Calculations on slaked lime in P-3m1, #164 with r2SCAN0 (remark: the highest of several in any direction) yield a LO phonon at Γ of 3937 cm⁻¹.